First-principles data

| crystal | symmetry | system | theory | result |
|---|---|---|---|---|
| La2Ni2O5 | C2/c, No. 15 | at 4 gigapascals | DFT (r2SCAN) | net magnetic moment 0.22 μB per atom |
| Ti2TaMoCu2 | P4mm | - | EAM (force field) | volume 15.6 Å³ per atom |
| CsSe3 | P-1, No. 2 | +1.6% [001] uniaxial strain | DFT (LDA) | hole mass (harmonic mean over directions) 2.341 m_e |
| CsRbCaH4 | Cmcm, No. 63 | - | DFT (r2SCAN) | volume 22.3 Å³ per atom |